A strontium–magnesium defect pair (Sr<sub>La</sub>–Mg<sub>Al</sub>) in rhombohedral perovskite lanthanum aluminum oxide (in its lowest form at each charge) was studied in DD-r2SCAN (remark: the pair may not be bound; not checked against measurements), where its transition level (0/2-) above E<sub>v</sub> equals 0.85 eV. Within binary-encounter-Bethe (BEB) theory on G0W0 levels//ωB97X-D3(BJ), gaseous GaF3(OMe2) (name: (dimethyl ether)trifluorogallium) (remark: not checked against measurements) is found to have a total electron ionization cross section at 200 eV of 11.9 Å², a total electron ionization cross section at 500 eV of 7.80 Å² and a total electron ionization cross section at 1000 eV of 4.98 Å². Within harmonic transition-state theory on r2SCAN+rVV10//rev-vdW-DF2, the reaction CoCp2* → Co(Cp)* + (Cp)* on Co/Si-terminated CoSi(100) precovered with 6.4 Cl per nm² (1.56 nm² cell) (remark: the same calculation in rev-vdW-DF2 missed its lab check on clean surfaces' barriers; includes a transfer of charge that depends on the cell, and is probably overstated; the energy of spin polarization is rev-vdW-DF2's; DFT didn't follow the whole path; the slab's lower magnetic state isn't used; may be too fast, as any rise to the separated fragments isn't counted; may be off by tenths of an eV, from the treatment of spin) is found to have a log₁₀ of the forward rate constant k<sub>f</sub> (s⁻¹) at 200 °C of -13.2, a log₁₀ of the forward rate constant k<sub>f</sub> (s⁻¹) at 300 °C of -8.7 and a log₁₀ of the forward rate constant k<sub>f</sub> (s⁻¹) at 400 °C of -5.5. CH<sub>2</sub>CH* → C<sub>2</sub>H<sub>2</sub>* + H* on the Al-terminated NiAl(100) surface was studied in rev-vdW-DF2, where its C-H bond length in the transition state (breaking bond) equals 1.82 Å, its ν<sub>imag</sub> of the transition state (magnitude, slab frozen) equals 610 cm⁻¹, its q<sub>Bader</sub>(ads) at the TS equals -2.30 e and its zero-point energy correction to the forward activation energy equals -0.10 eV. an O vacancy with added F near the interface of SiO2 on Si(001) (model 3) (5.6 Å into the amorphous SiO2 from interface 1) was studied in DFT-HSE06 (remark: one site in one model; one charge is only metastable; this method missed its lab check), where its (0/-1) charge transition level above the Si VBM equals 1.58 eV. Within RPBE, a single Ag adatom at an A step (with a square microfacet) of Hf(0001) (remark: the program warned about an electronic state; the slab's magnetism may be an artefact) is found to have an energy change on moving from the terrace to the foot of the step of -0.234 eV. A Zn atom (bonded to 4 O at 1.92 to 2.06 Å) in amorphous In-Zn-O with In:Zn = 1:1 (defect-free, quenched sample 7) was studied in DFT-r2SCAN (remark: such values missed their lab check; a learned potential made the glass), where its ⁶⁷Zn quadrupole coupling constant (C_Q) equals 21.2 MHz and its EFG tensor asymmetry equals 0.54. Within G₀W₀@r2SCAN + r2SCAN relaxation energies, substitutional antimony on the carbon site in orthorhombic silicon carbodiimide nitride (Aea2) (remark: the carriers may be the host's own; a charge may not be stable; the host's gap may be too narrow; not converged with the cell's size; not checked against measurements) is found to have a double acceptor level (1-/2-) above E<sub>v</sub> of 5.58 eV. Ge on Y's site next to N on O's site in cubic Y2O3 (Ia-3) (charge +3, C1 symmetry, local vibrational mode: the 2nd highest of 2, mainly a stretch of Ge-N) was studied in PBEsol at r2SCAN's lattice (remark: its lab check passed, but had no case like this; may lie within the host's longitudinal optical band), where its harmonic wavenumber ν̃ equals 619 cm⁻¹. An O atom (bonded to 1 Ga and 2 Zn; 2.89 Å from the defect) at an O vacancy (charge 0; the missing O was bonded to 2 In and 1 Zn; nearest metals In at 1.8 Å, Zn at 2.0 Å, In at 2.1 Å, In at 3.5 Å and Ga at 3.5 Å) in a-InGaZnO (In:Ga:Zn = 4:2:3) was studied in LAK on r2SCAN geometries (remark: such values missed their lab check; a learned potential made the glass; the sign means little, as η is near 1), where its electric quadrupole coupling constant C_Q of the O-17 nucleus equals 3.53 MHz. aqueous-phase Ti–O bond breaking by the OH⁻ anion in titanium silicate modeled by the Ti(OSiH<sub>3</sub>)<sub>2</sub>(OH)-OSiH<sub>3</sub> cluster (3 further explicit waters, etchant at 1 mol/L, hydrolysis) was studied in LC-ωPBE-D3(BJ)/SMD//B3LYP-D4 (remark: this method missed its lab check; includes the metal's uptake of water; the metal may hold too few waters; forms with a further bridge, which can be much lower, were left out), where its Gibbs energy change ΔG for forming the prereaction complex from the separated reactants at 25 °C equals -25.5 kJ/mol, its ΔG(separated reactants → TS) at 25 °C for Ti–O rupture equals 4.3 kJ/mol and its ΔG(separated reactants → product complex) at 25 °C equals -11.1 kJ/mol. Within G0W0@ωB97X-D3(BJ)//ωB97X-D3(BJ), gaseous As(NH2)(OtBu)2 (name: aminobis(tert-butoxy)arsine) is found to have an ionization energy of occupied level 7, counted from the highest, degenerate levels grouped of 12.4 eV, an ionization energy of occupied level 8, counted from the highest, degenerate levels grouped of 12.7 eV, an ionization energy of occupied level 9, counted from the highest, degenerate levels grouped of 13.1 eV, an ionization energy of occupied level 10, counted from the highest, degenerate levels grouped of 13.3 eV, an ionization energy of occupied level 11, counted from the highest, degenerate levels grouped of 14.0 eV and an ionization energy of occupied level 12, counted from the highest, degenerate levels grouped of 14.3 eV. Within LAK on r2SCAN geometries, an In atom (neighbours O at 2.04, 2.13, 2.22, 2.43 and 2.60 Å; H at 1.79 Å; nearest metal Ga at 3.14 Å; 1.79 Å from the defect) at interstitial H (charge -1; as H on metal; nearest metals In at 1.8 Å, Ga at 1.9 Å, Ga at 2.3 Å, In at 2.6 Å and Ga at 3.7 Å) in amorphous In-Ga-Zn oxide (In:Ga:Zn = 3:2:1) (remark: such values missed their lab check, which had only other elements; a learned potential made the glass; usually not the lowest form at this charge; includes a lasting rearrangement of the glass) is found to have a C_Q (e²qQ/h) of ¹¹⁵In of -364 MHz and an EFG tensor asymmetry of 0.51. interstitial O near the interface of amorphous Al2O3 on bixbyite In2O3(001) (2.7 Å into the amorphous Al2O3 from interface 2, bonded to 1 Al + 1 In + 1 O at charge +2, bonded to 2 Al + 2 In at charge -2) was studied in DFT-HSE06 (remark: one site in one model; the defect moves or rebonds away from this site; its depth differs with its charge), where its M<sub>tot</sub> (spin) for charge state -1 equals 1 μ_B, its closest-neighbor bond length of the O atom, to Al, charge state -1 equals 1.818 Å, its IAO charge of the O atom, charge state -1 equals -0.56 e and its largest Hirshfeld-projected spin on any one atom, an O atom, charge state -1 equals 0.66 μ_B. A Zn atom (bonded to 4 O; 3.68 Å from the defect) at interstitial H (charge -1; as H on metal; nearest metals Zn at 1.7 Å, Ga at 1.7 Å, Zn at 2.5 Å, Zn at 2.9 Å and Zn at 3.1 Å) in amorphous In-Ga-Zn oxide (In:Ga:Zn = 1:3:6) was studied in DFT-r2SCAN (remark: not checked against measurements; a learned potential made the glass; usually not the lowest form at this charge; without the cell's charged background, about 0.2 eV higher per unit of positive charge; with the core hole its sign may differ), where its initial-state ΔBE(Zn 1s) vs. the Zn mean in the defect-free film equals -0.01 eV and its Zn 1s binding energy shift without final-state effects, relative to the same atom in the absence of the defect equals -0.18 eV. the gas-phase reaction Ti(NEt2)(OMe)3 → Ti(OMe)3 + NEt2 was studied in a collision-limit estimate on ωB97M(2)//PBE0-D3(BJ) (remark: not checked against measurements), where its log10 of the upper limit to the high-pressure-limit rate constant (s⁻¹) at 200 °C equals -12.3, its log10 of the upper limit to the high-pressure-limit rate constant (s⁻¹) at 300 °C equals -6.6 and its log10 of the upper limit to the high-pressure-limit rate constant (s⁻¹) at 400 °C equals -2.6.